DFT results

Task: estimate the DD-PBE0 on HSE06 geometries result for a carbon–oxygen defect pair (C_N–O_N) in boron nitride (BN) (space group F-43m) (charge +1, spin 1/2, about C1 symmetry, nucleus: B with 3 N at 1.56 to 1.59 Å and 1 C at 1.57 Å, 1.57 Å from the atom with the most spin).
Answer: isotropic ¹¹B hyperfine coupling constant -10.7 MHz, b(¹¹B) (A∥ = a + 2b) 2.13 MHz, ¹¹B quadrupolar coupling constant CQ -1.16 MHz and Voronoi spin population of the atom 0.004 electrons